rSCAN gives NaAlSi (P-6m2) an electronic DOS in a window of about ±0.2 eV centered on the Fermi energy of 0.199 states/eV per atom and an avg. Fermi velocity v<sub>F</sub> of 4.581 10⁵ m/s.
PET-MAD-S 1.6+D3(BJ) (machine-learned potential) gives SrCaAsBr (R3m) a lowest optical-branch frequency at the BZ center (negative for an imaginary mode) of 72.41 cm⁻¹, an orientation-averaged phonon thermal conductivity at 300 K of 1.579 W m⁻¹ K⁻¹, a 300 K lattice thermal conductivity (LTC) transverse to the c axis of 1.752 W m⁻¹ K⁻¹, a phonon thermal conductivity along the c-axis at 300 K of 1.235 W m⁻¹ K⁻¹ and a mean phonon thermal conductivity κ<sub>ph</sub> at 300 K, excluding phonon-isotope scattering of 1.592 W m⁻¹ K⁻¹.